First-principles data

With r²SCAN, we obtain for Na2Pd3P3 [Immm] a formation energy of -0.55 eV per atom.
Calculations on brezinaite (Cr3S4) with r²SCAN yield a magnetic moment of 0.00 μB per atom.
Calculations on a Pb dopant on a Bi site in Bi14MoO24 [P1] with the study of a defect in HSE06 (with r2SCAN's lattice and size correction) yield a defect's donor level by HSE06, below the conduction-band bottom of 2.34 eV, a defect's acceptor level by HSE06, above the valence-band top of 1.57 eV and a defect's deepest level by HSE06, from the nearer band edge of 1.57 eV.
With HSE06+TS (on r2SCAN+rVV10's structures), we obtain for Ga2CrTe4 [P-3m1] (scheme: MBD-FI, parts: layers) an exfoliation energy in HSE06+TS of 18.7 meV/Å².